Calculated properties

* K1 Ni1 Rh1 S3 in P2<sub>1</sub>/m: r²SCAN energy above the convex hull 49 meV per atom, cohesive energy of the solid 4.07 eV per atom, theoretical density 4.09 g cm⁻³
* O6 Pt1 Pu1 Ra2 in Fm-3m: r2SCAN+U site-resolved magnetic moment (Pu) 3.50 Bohr magnetons